Computed values

a free-standing (101) film of 6 cation layers cut from tetragonal (P42/nmc) HfO2, indexed on a 3.6 × 3.6 × 5.2 Å cell, bare, doped with 2 Lu for Hf and 1 O vacancy per 45 Å² cell, dopants in the outermost cation layer by r2SCAN+rVV10 (remark: this method missed its lab check; the doped film is only metastable; includes the doped film's leaving its phase with the dopants in the middle) => segregation energy from the film's middle (negative if favorable) -0.098 eV per Lu